DFT results

[r2SCAN on r2SCAN+rVV10 geometries] hydroxylated anatase TiO2(001), with 4.7 terminal OH per nm², Ti atom (in C2H8NOTi; bonded to O and N, and to 2 O of the surface) of the adsorbed product of the step (O)2Ti(NMe2)2* + H2O → (O)2Ti(NMe2)(OH)* + HNMe2 (earlier: Ti(NMe2)4 binds at O-H and loses NMe2 as HNMe2, then the grafted group loses NMe2 as HNMe2 to another O-H), coverage 0.78 per nm² (remark: the real surface's full reconstruction is left out; one NMe2 had taken a further hydrogen beforehand, which the equation doesn't show; the product may have lower forms): Bader charge of Ti (ground state) = 2.21 e